According to HSE06+rVV10 on r2SCAN+rVV10 geometries, isolated Ir atom on substrate-free single-layer h-BN with a 21.8° misorientation tilt boundary of pentagons and heptagons having homonuclear B-B bonds (remark: the same calculation in r2SCAN+rVV10 missed its lab check) has an E_ads at the most favorable site, referenced to the isolated atom, positive for binding of 3.03 eV, a transition-state energy for penetration relative to the free atom of -0.07 eV, an energy relative to an adatom on the pristine sheet at its deepest site of -2.13 eV and an energy of the penetration transition state referenced to the adatom on the pristine sheet of 0.83 eV.
According to rev-vdW-DF2, the reaction SiCl2* → SiCl* + Cl* on Si-terminated ZrSi2(021) (axes c < a < b) (remark: the saddle is mainly another motion than the bond's breaking) has a breaking Si-Cl bond distance at the TS of 2.30 Å, a magnitude of the TS imaginary frequency with the slab atoms held fixed of 20 cm⁻¹, a net charge on the adsorbate at the saddle point (Bader partitioning) of -0.46 e and an E_ZPE(TS) − E_ZPE(IS) of -0.01 eV.
At the PBEsol (partly with r2SCAN force constants) + T-matrix and Boltzmann transport level, Be replacing Ga (BeGa) in ZnInGaO₄ in R3m (ordered structure, charge state -1, phonon-carrier scattering neglected, directionally averaged) (remark: the same calculation in r2SCAN missed its lab check on dopants that give free carriers; the defect's scattering is probably a little low; the real, disordered material conducts heat much less well) shows a κ_L at 300 K with 1 × 10¹⁷ defects/cm³ of 23.2 W/m-K, a lattice thermal conductivity κ_L (300 K, 1e18 defects/cm³) of 23.2 W/m-K, a phononic thermal conductivity at 300 K with 1 × 10¹⁹ defects per cubic centimetre of 22.7 W/m-K, a 300 K lattice thermal conductivity at a defect density of 1E20 cm-3 of 19.8 W/m-K and a κ_ph (T = 300 K, n_def = 1 × 10²¹ cm⁻³) of 12.1 W/m-K.
According to PBE0-D3(BJ)//ωB97X-D3(BJ), the gas-phase dissociative electron attachment e⁻ + AlMe(OMe)2 → AlMe(OMe) + OCH3⁻ (remark: not checked against measurements) has a thermochemical onset at 0 K of 3.25 eV.